Computed values

Task: estimate the r2SCAN+rVV10 result for one strontium atom on free-standing monolayer 1H-MoSe2 with a vacancy of one molybdenum and all its six selenium neighbours (remark: not checked against measurements; the empty opening is metastable; leaving the opening costs more).
Answer: barrier to cross the sheet from its landing position 0.54 eV

Q: What does r2SCAN give for GaN:Hf (P6₃mc) with [Hf] = 6.1×10²⁰ cm⁻³ (1.39% of Ga sites) (neutral dopants in a periodic supercell, undoped r2SCAN lattice parameters) (remark: the same calculation in HSE06 missed its lab check)?
A: The change in the electron optical mass on including SOC (rigid bands of the undoped host filled with as many electrons) is 0.0 %.